MgGa2GeN4 (Pmn21); G0W0 with the Wannier-Mott model (from r²SCAN); energy of the lowest direct exciton by G0W0 and the Bethe-Salpeter equation 3.91 eV
BaCaSn (Pnma); DFT-r2SCAN; electron-phonon coupling λ with 0.05 electrons per atom in r2SCAN 0.35; logarithmic mean energy of the phonons that couple with 0.05 electrons per atom in r2SCAN 9.0 meV; superconducting temperature by anisotropic theory with 0.05 electrons per atom in r2SCAN 0.2 K; superconducting temperature with 0.05 electrons per atom in r2SCAN 0.2 K
mullite-type Al2Bi2Fe2O9; Boltzmann equation in r²SCAN+U (remark: without scattering by spins); ratio of the best direction's lattice thermal conductivity to the worst's at 300 K by the Boltzmann equation in r2SCAN+U 1.37; lattice thermal conductivity in its worst direction at 300 K by the Boltzmann equation in r2SCAN+U 4.92 W/(m K); mean lattice thermal conductivity at 300 K by the Boltzmann equation in r2SCAN+U 5.87 W/(m K)
barium metasilicate (P21/c, No. 14); DFT-r2SCAN; bulk modulus 74 GPa
FeGa3Rh4 (P4/mmm, No. 123); DFT-r2SCAN; formation energy -0.64 eV per atom
B4Mn2V (Immm, No. 71); DFT-r2SCAN; net magnetic moment 0.65 μB per atom
Bi24O41P2 (P222, No. 16); r²SCAN, for one domain at 0 K; size of the longitudinal piezoelectric coefficient d along c 0.0 pC/N
AsTeZr (Immm, No. 71); DFT-r2SCAN; net magnetic moment 0.00 μB per atom
chalcopyrite silver gallium telluride; Boltzmann equation in r²SCAN+rVV10; share of the lattice thermal conductivity that is tunnelling between modes in r2SCAN with dispersion forces at 300 K 5.77 %; ratio of the best direction's lattice thermal conductivity to the worst's at 300 K by the Boltzmann equation in r2SCAN 1.02; lattice thermal conductivity in its worst direction at 300 K by the Boltzmann equation in r2SCAN 1.54 W/(m K); mean width of the phonons, as a share of their frequency, in r2SCAN with dispersion forces at 300 K 3.3 %; mean lattice thermal conductivity at 300 K by the Boltzmann equation in r2SCAN 1.57 W/(m K) [measured: thermal conductivity 1 W/(m K) (chalcopyrite, 300 K)]
wurtz-stannite copper zinc silicon sulfide; DFT-HSE06; theoretical band gap 2.64 eV [measured: band gap 3.25 eV (orthorhombic, wurtzite-derived)]
Bi24O41Ta2 (P222, No. 16); DFT-HSE06; theoretical band gap with spin-orbit coupling 2.39 eV
Ba4Br4Si (C2/m, No. 12); DFT-HSE06; net magnetic moment 0.00 μB per atom